Simulation summary

## amorphous In-Ga-Zn oxide (In:Ga:Zn = 3:2:1), O atom (bonded to 2 In and 2 Ga; 2.93 Å from the defect) at interstitial H (charge -1; as H on metal; nearest metals Ga at 1.5 Å, In at 2.3 Å, Ga at 3.4 Å, Ga at 3.7 Å and Zn at 3.8 Å)
DFT-r2SCAN results
remark: such values missed their lab check; a learned potential made the glass; usually not the lowest form at this charge; includes a lasting rearrangement of the glass
¹⁷O quadrupole coupling constant (C_Q): 3.01 MHz
EFG asymmetry parameter η: 0.01